First-principles data

formula  space group  method  S-wave velocity of the polycrystalline material [km/s]  Debye temperature from elastic wave velocities [K]
As2Ga7P5  R3m  DFT-PBEsol  3.326  399.3
BiNa2SeTe3Y  Pm  PET-MAD-S 1.6 (machine-learned potential)  1.856  195.2
CdPbSe2Te2Zn2  Cm  DFT (r2SCAN)  1.357  147.2
Ba6Bi3Br2I  C2/m  DFT-PBEsol  1.469  139.3